{"formula": "hydroxylated monoclinic HfO2(-111), with 2.3 terminal OH and 2.3 bridging OH per nm²", "case": "MoO2Cl2 adsorbed on a full inhibitor layer of aniline (bound by aniline + OH* → C6H6N* + H2O; 4.6 per nm²), less one molecule per cell,, 1.31 nm² cell", "xc": "r2SCAN+rVV10", "shortest adsorbate–surface O–Hf distance (O of the adsorbate, Hf of the surface) [Å]": 2.20, "shortest adsorbate–surface Mo–O distance (Mo of the adsorbate, O of the surface) [Å]": 2.23, "h(Mo) of the precursor above the uppermost heavy atom of the unperturbed layer [Å]": -2.2, "net molecular charge in the adsorbed state (Bader partitioning) [e]": -0.23}